{"formula": "Ca-Zr co-doped wurtzite AlN with 16.7% Ca and 16.7% Zr on the cation sites", "case": "zero pressure, one Al32Ca8Zr8N48 SQS", "xc": "DFT-r2SCAN", "longitudinal sound speed along c at open circuit [km/s]": 8.15}
{"formula": "amorphous SiO2", "case": "one CO molecule, at one cell's bottleneck, in a ring of 9 Si and 9 O atoms, centred 2.25 Å from the nearest atom of the undisturbed glass, closest contact C to O 2.56 Å", "xc": "transition-state theory on r2SCAN+rVV10", "remark": "not checked against measurements; a learned potential made the glass; uncertain by an order of magnitude or more; a real film may be far more permeable", "log10 of the permeability in mol/(m s Pa) (that cell's, dilute gas, 25 °C)": -29.0, "log10 of the permeability in mol/(m s Pa) (that cell's, dilute gas, 200 °C)": -24.0, "log10 of the permeability in mol/(m s Pa) (that cell's, dilute gas, 400 °C)": -21.4, "log10 of the permeability in mol/(m s Pa) (that cell's, dilute gas, 900 °C)": -18.7}
{"formula": "amorphous InGaZnO4 (cooled at 270 K/ps)", "case": "Zn atom (bonded to 4 O; to 5 O without the defect; 3.04 Å from the defect) at an O vacancy holding two H (charge 0; as two H on metals; the missing O was bonded to 1 In, 1 Ga and 2 Zn; nearest metals Ga at 1.9 Å, Zn at 2.1 Å, Zn at 3.1 Å, In at 3.3 Å and In at 3.4 Å)", "xc": "DFT-r2SCAN", "remark": "such values missed their lab check; a learned potential made the glass; includes a lasting rearrangement of the glass", "quadrupole coupling C_Q of ⁶⁷Zn [MHz]": 6.1, "field-gradient asymmetry η": 0.25}
{"formula": "hafnon (hafnium orthosilicate)", "case": "defect pair of a substitutional N impurity at the O site and an O vacancy defect, charge +2, spin 1/2, about Cs symmetry, nucleus: Hf with 6 O at 2.04 to 2.32 Å and 1 N at 2.20 Å, 2.2 Å from the atom with the most spin", "xc": "r2SCAN on HSE06 geometries", "remark": "the isotropic part lacks core polarization", "isotropic ¹⁷⁷Hf hyperfine coupling a [MHz]": -27.4, "axial ¹⁷⁷Hf hyperfine coupling b (A∥ = a + 2b) [MHz]": -1.48}
{"formula": "V_As near the interface of Al2O3 with cation-terminated In0.5Ga0.5As(001)", "case": "7.9 Å into the In0.5Ga0.5As from interface 2, the lower cation-terminated (001) face of In0.5Ga0.5As against Al2O3, at a site bonded to 2 Ga + 2 In, Fermi level at the VBM of In0.5Ga0.5As, against grey As", "xc": "HISS", "remark": "one site in one model; includes a wider rearrangement of the stack; not checked against measurements", "formation energy (charge -2) [eV]": 5.69}
{"formula": "LuPdIn", "sg": "P-62m", "case": "monocrystalline, zero surface specularity, mean over crystallographic orientations", "xc": "RPBE + a Boltzmann size-effect model", "remark": "not checked against measurements; its bulk resistivity comes from a calculation that missed its lab check", "square-wire resistivity at 295 K (5 nm wide) [μΩ cm]": 87.0, "square-wire resistivity at 295 K (10 nm wide) [μΩ cm]": 66.3, "square-wire resistivity at 295 K (20 nm wide) [μΩ cm]": 56.1, "square-wire resistivity at 295 K (50 nm wide) [μΩ cm]": 50.2}
{"formula": "gas-phase reaction [AlH2F]2 → 2 AlH2F", "xc": "a collision-limit estimate on r2SCAN-D4//PBE0-D3(BJ)", "remark": "not checked against measurements", "log10 of an upper bound on the high-pressure rate constant in s⁻¹ (200 °C)": -2.1, "log10 of an upper bound on the high-pressure rate constant in s⁻¹ (300 °C)": 1.5, "log10 of an upper bound on the high-pressure rate constant in s⁻¹ (400 °C)": 3.9}
{"formula": "the reaction Al(CH3CH(CH2)CH3)3* + ScBr3* → Al(CH3CH(CH2)CH3)3Br* + ScBr2* on Al/Sc-terminated Al3Sc(111)", "xc": "harmonic transition-state theory on RPBE//rev-vdW-DF2", "remark": "no saddle was found on the path", "log10 of the forward rate constant in s⁻¹ (200 °C, per site at unit coverages)": 2.3, "log10 of the forward rate constant in s⁻¹ (300 °C, per site at unit coverages)": 4.3, "log10 of the forward rate constant in s⁻¹ (400 °C, per site at unit coverages)": 5.7, "log10 of the backward rate constant in s⁻¹ (300 °C, per site at unit coverages)": 13.1}
{"formula": "a-TiO2 with an OH site density of 4.1 sites/nm²", "case": "reaction O-H* + Hf(NMe2)4 → O-Hf(NMe2)3* + HNMe2 (Hf(NMe2)4 = tetrakis(dimethylamido)hafnium) at a full inhibitor layer of acetic acid (bound by AcOH + OH* → C2H3O2* + H2O; 4.1 per nm²), less one molecule per cell,, 1.46 nm² surface unit cell", "xc": "rev-vdW-DF2//r2SCAN+rVV10", "remark": "not checked against measurements; one patch of a glass that a learned potential made", "reaction energy (from the separated reactants to the adsorbed products) [eV]": -2.22, "reaction energy (from the separated reactants to the separated products) [eV]": -1.62}
{"formula": "surface reaction SiH2_ads → SiH_ads + H_ads on single-crystal Co(0001)", "xc": "harmonic transition-state theory on optB88-vdW//rev-vdW-DF2", "remark": "the same calculation in rev-vdW-DF2 missed its lab check on barriers; no saddle was found on the path", "log10 of the forward rate constant in s⁻¹ (200 °C)": 9.3, "log10 of the forward rate constant in s⁻¹ (300 °C)": 10.2, "log10 of the forward rate constant in s⁻¹ (400 °C)": 10.8, "log10 of the backward rate constant in s⁻¹ (300 °C, per site at unit coverages)": 8.5}
{"formula": "the second transition state in the aqueous cleavage of the Si-Cl bond of Si(OSiH3)3-Cl (a cluster model of SiO2 with leftover Cl) by HF2⁻", "case": "3 further explicit waters, etchant at 1 mol/L, associative path; at this point: Si-Cl breaks", "xc": "ωB97M-V/SMD//B3LYP-D4", "Si-Cl Wiberg bond order (bond to the leaving group)": 0.30, "intrinsic atomic orbital charge on the central Si [e]": 1.88, "intrinsic atomic orbital charge on the leaving Cl [e]": -0.73}
{"formula": "interstitial O in amorphous Ga2O3", "case": "at a site where it rests at charge 0 as a peroxide ion, with O bonded to Ga at 1.88 Å, Ga at 2.08 Å, and O bonded to Ga at 1.88 Å, Ga at 2.01 Å", "xc": "HSE06 (relaxed in HSE06)", "remark": "a learned potential made the glass; not checked against measurements, and a related check on crystals missed; the RPA puts such levels lower in energy; one site in one model", "transition level below conduction band (0/-2) [eV]": 1.93}
{"formula": "CHNH/W(110) adsorption system", "xc": "optB88-vdW//rev-vdW-DF2", "remark": "the same calculation in rev-vdW-DF2 missed its lab check", "formation energy (against CH4(g), NH3(g) and H2(g)) [eV]": -0.26}
{"formula": "amorphous indium gallium zinc oxide with an atomic ratio of In:Ga:Zn = 1:3:6", "case": "O atom (bonded to 4 Zn; 3.22 Å from the defect) at an O vacancy (charge +2; the missing O was bonded to 2 Ga and 1 Zn; nearest metals Ga at 1.8 Å, Zn at 2.0 Å, Ga at 2.7 Å, Zn at 3.0 Å and Zn at 3.5 Å)", "xc": "DFT-r2SCAN", "remark": "not checked against measurements; a learned potential made the glass; includes a lasting rearrangement of the glass; without the cell's charged background, about 0.2 eV higher per unit of positive charge; with the core hole its sign may differ", "initial-state O 1s binding-energy shift (relative to its element's mean in the defect-free film) [eV]": 0.08, "initial-state O 1s binding-energy shift (relative to the same atom without the defect) [eV]": 0.34}
{"formula": "ZrO2 in the tetragonal P42/nmc structure with Y replacing 6.25% of the cations, charge-balanced by vacancies on 1.56% of the O sites", "case": "zero pressure, one Zr30Y2O63 SQS", "xc": "DFT-PBEsol", "mean optical permittivity": 5.51}
{"formula": "pseudomorphic Cu on clean ZrN(100)", "case": "3 ML coverage", "xc": "r2SCAN+rVV10", "work function [eV]": 4.50, "shortest distance from the first layer to substrate N [Å]": 1.98, "Bader charge per atom of the first layer [e]": -0.05, "magnitude of the top layer's Hirshfeld spin moment per atom [μB]": 0.00, "top layer's d-band centre relative to the Fermi level [eV]": -2.08}